First-principles data

clean Si(001)-2×1, with its top layer of Sb, reaction Sn (adatom) + Sb (top layer) → Sn (top layer) + Sb (adatom) (incorporation of an adatom), A_cell = 2.36 nm² by r²SCAN+rVV10 => Hirshfeld charge of the Sn atom (as an adatom) 0.16 e